According to r2SCAN meta-GGA, the 119Sn Mössbauer parameters of BaGeSn₃ (space group Cm) has a mean isomer shift against CaSnO3 or SnO2 of 2.51 mm/s.
According to r2SCAN meta-GGA, Sr2YZn4Si4 (space group Immm) has a computed band gap of 0.00 eV.
At the r²SCAN+rVV10 level, Cl₂Po₂Th (space group C2/m) shows a volume of 33.7 Å³/atom.
According to r2SCAN meta-GGA, Ag₂AlZn₄ (space group R3̄m) has a mean Bader basin volume (Ag) of 17.8 Å³, a mean Bader basin volume (Zn) of 15.4 Å³ and a mean Bader basin volume (Al) of 13.7 Å³.
According to r²SCAN+rVV10, Rb2Pt3USe6 (space group Fmmm) has a sizes of spin moments (with spin-orbit coupling, U) of 1.78 μB and a net spin moment (with spin-orbit coupling) of 1.90 μB per formula unit.
According to r²SCAN+rVV10, Cs₂Se₄SrTh (space group P2/m) has a band centre from the valence band top (filled shells, Se 4p) of -1.18 eV.
At the r²SCAN+rVV10 level, Ag₂Na₂NpTe₄ (space group C2/m) shows a hole mass (along b) of 0.27 m_e, a hole mass (at 4° from c) of 1.9 m_e and a hole mass (at 4° from the normal to the bc plane) of 7.6 m_e.
According to r2SCAN meta-GGA, BeP2 (space group C2/c) has a bulk over shear modulus of 1.22, a longitudinal sound speed of 8.92 km/s, a transverse sound speed of 5.58 km/s, a mean sound speed of 6.15 km/s, a Debye temperature of 730 K and a minimum lattice thermal conductivity of 1.8 W/(m K).
According to r²SCAN+rVV10, TbFe(CN)₆·4H₂O (space group Cmcm) has an electrons per atom (filled shells, Tb 5d) of 1.3, a band centre from the valence band top (filled shells, Tb 5d) of -4.11 eV, an electrons per atom (filled shells, Fe 3d) of 6.6, a band centre from the valence band top (filled shells, Fe 3d) of -2.29 eV, an electrons per atom (filled shells, C 2p) of 2.5 and a band centre from the valence band top (filled shells, C 2p) of -3.45 eV.
According to r2SCAN meta-GGA, O₁₆Rh₃Sr₈Ti (space group I4̄2m) has a computed whole band gap of the insulating spin of 0.94 eV.
At the r2SCAN meta-GGA level, Ca₃NbO₆ (space group R3̄) (remark: metallic, and in good metals electrons carry most of the heat) shows a bulk over shear modulus of 2.86, a longitudinal sound speed of 6.68 km/s, a transverse sound speed of 3.26 km/s, a mean sound speed of 3.66 km/s, a Debye temperature of 449 K and a minimum lattice thermal conductivity of 1.2 W/(m K).
According to r²SCAN shifted to the HSE06 gap, HfK₄O₄ (space group P1̄) has an onset of direct absorption at 1 per μm of 4.95 eV, a computed onset above band gap of 0.59 eV, an onset of direct absorption at 10 per μm of 5.91 eV, a direct absorption at 589 nm of 0.00 per μm and an efficiency of an ideal solar cell 0.5 μm thick by direct absorption of 0.0 %.